Computed values

1. clean, distorted cubic TaN(100) surface, N atom (bonded to 2 C and Si) of intact adsorbed SiH3(NiPr2), adsorbate coverage of 0.65 per nm²: r²SCAN ΔSCF on r²SCAN+rVV10 geometries (remark: its lab check passed, but had no case like this; the thin slab distorts; the surface is metastable, as it has a lower form; the slab is probably too thin, so it may be 0.4 eV off; at best metastable, as a reacted form is lower) N 1s XPS shift due to initial-state effects, measured from the substrate's own peak -0.60 eV
2. TiN(111) with NH adsorbed at 100% of the lattice positions that the next N atoms would occupy, surface N atom (bonded to 3 Ti, and to Ti of the adsorbate; 0.1 Å above the adsorbate-free surface's top heavy atom) beside the adsorbed product of the step N-H* + Ti(OiPr)4 → N-Ti(OiPr)3* + iPrOH, adsorbate coverage of 1.08 per nm²: r²SCAN ΔSCF on r²SCAN+rVV10 geometries (remark: its lab check passed, but had no case like this; an idealized termination; the product may have lower forms) N 1s XPS shift due to initial-state effects, measured from the substrate's own peak -1.13 eV